First-principles data

Within TASK, the O interstitial near the amorphous HfO₂/monolayer MoS₂ interface (0.1 Å into the monolayer MoS2 from interface 1, bonded to 1 S at charge 0, bonded to 1 H + 1 Hf at charge -2) (remark: one site in one model; shallow levels aren't counted; the defect moves or rebonds away from this site) is found to have a stable charge with the Fermi level at the VBM of monolayer MoS2 of 0.00 e and a stable charge with the Fermi level at the CBM of monolayer MoS2 of -2 e.
a singly coordinated O bonded to one Si near the a-SiO₂/monolayer MoS₂ interface (1.1 Å into the a-SiO₂ from interface 1) was studied in HISS (remark: one site in one model; shallow levels aren't counted; includes a wider rearrangement of the stack; a charge that is stable in HSE06 wasn't tried in r2SCAN; the defect moves or rebonds away from this site), where its stable charge with the Fermi level at the VBM of monolayer MoS2 equals 1 e and its stable charge with the Fermi level at the CBM of monolayer MoS2 equals -1 e.